{"formula": "AuAs₃", "sg": "Pmm2, No. 25", "xc": "r2SCAN meta-GGA", "states at Fermi level with spin-orbit coupling [per eV per atom]": 0.31}
{"formula": "Pr₇Pt₃", "sg": "P6₃mc, No. 186", "xc": "r2SCAN meta-GGA", "states at Fermi level with spin-orbit coupling [per eV per atom]": 1.10}
{"formula": "Au6InO8Cl", "sg": "Fm-3m", "xc": "r2SCAN meta-GGA", "states at Fermi level with spin-orbit coupling [per eV per atom]": 0.27}
{"formula": "RuRh₂Pt₂", "sg": "Immm, No. 71", "xc": "r2SCAN meta-GGA", "states at Fermi level with spin-orbit coupling [per eV per atom]": 1.22, "cohesive energy with spin-orbit coupling [eV/atom]": 5.39}
{"formula": "ditungsten trinitride (W₂N₃)", "sg": "P3₁, No. 144", "xc": "r2SCAN meta-GGA", "states at Fermi level with spin-orbit coupling [per eV per atom]": 0.03, "cohesive energy with spin-orbit coupling [eV/atom]": 6.45}
{"formula": "Sc₄Pd₂PtAu", "sg": "R3̄m, No. 166", "xc": "r2SCAN meta-GGA", "states at Fermi level with spin-orbit coupling [per eV per atom]": 0.53}
{"formula": "ThRh₂", "sg": "P6₃/mmc, No. 194", "xc": "r2SCAN meta-GGA", "states at Fermi level with spin-orbit coupling [per eV per atom]": 0.22}
{"formula": "TaRh5Zn4", "sg": "P4/mmm", "xc": "r2SCAN meta-GGA", "states at Fermi level with spin-orbit coupling [per eV per atom]": 0.39, "cohesive energy with spin-orbit coupling [eV/atom]": 4.48}
{"formula": "Pd9CuBi2", "sg": "P4/mmm", "xc": "r2SCAN meta-GGA", "states at Fermi level with spin-orbit coupling [per eV per atom]": 0.69}
{"formula": "HfTi₂AlN", "sg": "P4/mmm, No. 123", "xc": "r2SCAN meta-GGA", "states at Fermi level with spin-orbit coupling [per eV per atom]": 0.54, "cohesive energy with spin-orbit coupling [eV/atom]": 5.74}
{"formula": "ErPd₂Sn", "sg": "Fm3̄m, No. 225", "xc": "r2SCAN meta-GGA", "states at Fermi level with spin-orbit coupling [per eV per atom]": 0.44}
{"formula": "ZrSnSb", "sg": "P4/nmm, No. 129", "xc": "r2SCAN meta-GGA", "states at Fermi level with spin-orbit coupling [per eV per atom]": 0.40}
{"formula": "SmCuSb₂", "sg": "P4/nmm, No. 129", "xc": "r2SCAN meta-GGA", "states at Fermi level with spin-orbit coupling [per eV per atom]": 0.30}
{"formula": "Ca₃PtGa₃Ge₂", "sg": "P6̄2m, No. 189", "xc": "r2SCAN meta-GGA", "states at Fermi level with spin-orbit coupling [per eV per atom]": 0.26}
{"formula": "ScTi₂Pt₉", "sg": "P4/mmm, No. 123", "xc": "r2SCAN meta-GGA", "states at Fermi level with spin-orbit coupling [per eV per atom]": 0.32, "cohesive energy with spin-orbit coupling [eV/atom]": 5.95}
{"formula": "LaYBi", "sg": "I4/mmm, No. 139", "xc": "r²SCAN+rVV10", "states at Fermi level with spin-orbit coupling [per eV per atom]": 0.78}